First-principles data

substitutional Ni on the Si site at the coherent C54 TiSi2(001)/O-terminated α-quartz SiO2(0001) interface, one solute atom per 0.59 nm², matched at 1:1 surface cells, rotated by 0.1°, SiO2 strained by -2.9% and -3.4%, with a the shortest axis and c the longest | PBEsol (remark: not checked against measurements; an idealized interface, with no sites tried inside the SiO2) | minimum segregation energy over all sites, relative to a substitutional site in bulk TiSi2 (negative if bound) -1.57 eV
Al on the Si site at the (101) twin boundary in C54 TiSi2, substituting for Si 2.1 Å from the boundary plane, one solute atom per 0.80 nm², with a the shortest axis and c the longest | r2SCAN (remark: not checked against measurements) | segregation energy relative to a substitutional site in bulk TiSi2 (negative = favorable segregation) -0.08 eV